Simulation summary

Task: estimate the r2SCAN+rVV10 result for monoclinic C11H16Cl4 (P21, #4).
Answer: VB1–VB2 splitting 0.00 eV

Q: What does r2SCAN meta-GGA give for BaAu2Ga (Pmmn)?
A: The reflectance at a wavelength of 450 nm is 51 %, the reflectance at a wavelength of 550 nm is 58 %, the reflectance at a wavelength of 633 nm is 58 % and the reflectance at a wavelength of 650 nm is 59 %.

Q: What does HSE06 hybrid DFT give for triclinic C13H10ClNO (P-1, #2)?
A: The calculated Eg^dir is 4.02 eV and the calculated Eg^SOC is 4.00 eV.

Task: estimate the r2SCAN meta-GGA result for tetragonal Zr2AgAl2 (P4/mbm, #127).
Answer: interband part of Im ε(ω) at a photon energy of 0.5 eV 47, interband part of Im ε(ω) at a photon energy of 0.75 eV 33, interband part of Im ε(ω) at a photon energy of 1 eV 22, interband part of Im ε(ω) at a photon energy of 1.25 eV 26, interband part of Im ε(ω) at a photon energy of 1.5 eV 28 and interband part of Im ε(ω) at a photon energy of 2 eV 23

Task: estimate the r2SCAN+rVV10 result for K2Mg2SbP (P4mm).
Answer: electron DOS mass mde 0.26 m_e, effective density of states for electrons at T = 300 K 3.4e+18 per cm³, ΔE to next CB 0.29 eV, mh* 0.65 m_e, hole DOS effective mass 3.5 m_e and valence band effective density of states Nv at 300 K 1.6e+20 per cm³

Task: estimate the r2SCAN+rVV10 shifted to the HSE06 gap result for monoclinic AuRhF6 (C2/m, #12).
Answer: threshold energy for direct absorption of 10 per micrometer 1.03 eV and ideal solar cell efficiency η (thickness L = 0.5 μm, direct absorption) 29.7 %

Q: What does r2SCAN meta-GGA give for orthorhombic LaWB4 (Pbam, #55)?
A: The average QTAIM charge of La is 1.56 e, the average QTAIM charge of W is 0.83 e and the average QTAIM charge of B is -0.60 e.

Q: What does r2SCAN meta-GGA give for tetragonal Rh4IrPd (P4/mmm, #123)?
A: The cell volume per atom is 14 A^3/atom.

Q: What does r2SCAN meta-GGA give for hexagonal LaGa2 (P6/mmm, #191)?
A: The mean Bader basin volume V_Bader of La is 24.3 Å3 and the mean Bader basin volume V_Bader of Ga is 23.7 Å3.

Task: estimate the r2SCAN+U result for monoclinic CsPu2F8 (C2/m, #12).
Answer: plasma frequency 0.18 eV, Fermi-surface rms average of vF 0.18 ×10⁵ m/s, electrical resistivity times electron MFP 327 ×10⁻¹⁶ Ω m², smallest principal plasma frequency 0.04 eV, maximum plasma frequency 0.30 eV and resistivity–mean free path product along the best axis 133 ×10⁻¹⁶ Ω m²

Task: estimate the r2SCAN meta-GGA result for orthorhombic Sc3Rh4P4 (Immm, #71).
Answer: ρ × λ (worst axis) 43.9 ×10⁻¹⁶ Ω m²

Q: What does r2SCAN meta-GGA give for Sc2(CN2)3 (C2/m)?
A: The C–N nearest-neighbor distance is 1.20 Å and the Sc–N nearest-neighbor distance is 2.19 Å.

Q: What does r2SCAN meta-GGA give for La3Pt2Si4 (C2/m)?
A: The 400–700 nm absorption cross section per volume of a sphere in water in the small-particle limit is 16 μm²/μm³ and the 700–1350 nm absorption cross section per volume of a sphere in water in the small-particle limit is 6.9 μm²/μm³.

Task: estimate the r2SCAN+rVV10 result for cubic Fr2YbAgBr6 (Fm-3m, #225).
Answer: formation energy per atom -1.7 eV/atom

Q: What does HSE06 hybrid DFT give for ZnSc2F8 (C2/m)?
A: The calculated bandgap is 8.3 eV.

Task: estimate the r2SCAN meta-GGA result for cubic TiCoNiGa (F-43m, #216).
Answer: site-resolved magnetic moment (Ti) 0.04 Bohr magnetons, site-resolved magnetic moment (Co) 1.41 Bohr magnetons and site-resolved magnetic moment (Ni) 0.61 Bohr magnetons

Q: What does r2SCAN meta-GGA give for zircon-type EuCrO4?
A: The 5d-projected electron count per Eu site in the occupied bands is 1.0, the normalized first moment of the occupied Eu 5d projected density of states about EF is -5.12 eV, the 4f-projected electron count per Eu site in the occupied bands is 6.5, the normalized first moment of the occupied Eu 4f projected density of states about EF is -0.49 eV, the 3d-projected electron count per Cr site in the occupied bands is 3.9 and the normalized first moment of the occupied Cr 3d projected density of states about EF is -5.93 eV.

Task: estimate the r2SCAN+rVV10 result for AlHBr4 (C2/c).
Answer: hole DOS effective mass 3.6 m_e, valence band effective density of states Nv at 300 K 1.7e+20 per cm³ and VB1–VB2 splitting 0.00 eV

Task: estimate the r2SCAN+rVV10 result for monoclinic CdGaICl4 (C2/m, #12).
Answer: average QTAIM charge of Cd 1.05 e, average QTAIM charge of Ga 1.64 e, average QTAIM charge of I -0.38 e and average QTAIM charge of Cl -0.58 e

Task: estimate the r2SCAN meta-GGA result for Li2CeS3 (C2/c).
Answer: ratio of bulk modulus to shear modulus 1.92, longitudinal speed of sound 4.77 km/s, shear wave velocity 2.64 km/s, average sound velocity 2.95 km/s, θ_Debye 322 K and κL,min 0.75 W m⁻¹ K⁻¹

Q: What does r2SCAN meta-GGA give for Ga2(SeO3)3 (P63/m)?
A: The 2p-projected electron count per O site in the occupied bands is 4.8 and the centre of gravity of the occupied O 2p states with respect to the top of the valence band is -2.45 eV.

Q: What does r2SCAN meta-GGA give for trigonal HfMo3Fe8 (P3m1, #156)?
A: The cell volume per atom is 13 A^3/atom.

Task: estimate the r2SCAN+U result for orthorhombic CuRuF7 (Imma, #74).
Answer: E above hull 0.0 meV atom⁻¹ and theoretical density 3.70 g/cc

Task: estimate the r2SCAN+rVV10 result for Ba2CdZnO2Te2 (P3m1).
Answer: 2p-projected electron count per O site in the occupied bands 5.4, centre of gravity of the occupied O 2p states with respect to the top of the valence band -1.87 eV, 5s-projected electron count per Te site in the occupied bands 1.9, centre of gravity of the occupied Te 5s states with respect to the top of the valence band -10.60 eV, 5p-projected electron count per Te site in the occupied bands 5.2 and centre of gravity of the occupied Te 5p states with respect to the top of the valence band -1.91 eV

Q: What does r2SCAN+rVV10 shifted to the HSE06 gap give for tetragonal CaGaAlSe4 (P4/nbm, #125)?
A: The long-wavelength index of refraction is 2.43, the ion-clamped dielectric constant is 5.89, the real part of the complex refractive index at 589 nm is 2.55, the long-wavelength refractive-index anisotropy is 0.149, the Δn(589 nm) is 0.173 and the Vd is 16.

Q: What does r2SCAN meta-GGA give for Hf2PdH2 (I4/mmm)?
A: The Hf 5d partial density of states at the Fermi level per eV per Hf atom is 1.34, the Pd 4d partial density of states at the Fermi level per eV per Pd atom is 0.41 and the H 1s partial density of states at the Fermi level per eV per H atom is 0.043.

Task: estimate the r2SCAN meta-GGA result for tetragonal Sr5Ni2Sb (I4/mcm, #140).
Answer: shortest Ni–Ni bond length 2.30 Å, Sr–Ni nearest-neighbor distance 3.12 Å and Sr–Sb nearest-neighbor distance 3.50 Å

Q: What does r2SCAN meta-GGA give for tetragonal MgSc4Se5 (I4/m, #87)?
A: The reflectance dip wavelength is 490 nm and the reflectance at the dip is 5 %.

Task: estimate the r2SCAN meta-GGA result for trigonal ScHfCS (P-3m1, #164).
Answer: reflectance at a wavelength of 450 nm 36 %, reflectance at a wavelength of 550 nm 33 %, reflectance at a wavelength of 633 nm 36 % and reflectance at a wavelength of 650 nm 36 %

Q: What does r2SCAN shifted to the HSE06 gap give for tetragonal NaAcMo2O8 (I-4, #82)?
A: The n(E ⊥ c) at 589 nm is 2.07 and the index of refraction for c-polarized light (589 nm) is 2.02.

Q: What does r2SCAN meta-GGA give for NiPtP (P21/m)?
A: The shear modulus μ is 55.4 GPa, the elastic modulus is 151 GPa, the Poisson ratio (ν) is 0.36, the theoretical density is 12 g/cc, the B is 159 GPa and the universal anisotropy index A^U is 1.9.

Q: What does r2SCAN+rVV10 give for K2PaU2S6 (C2/m)?
A: The valence band effective density of states Nv at 300 K is 7.5e+20 per cm³, the splitting between the top valence band and the next same-spin band is 0.00 eV and the magnitude of the VBM offset between spin channels is 2.68 eV.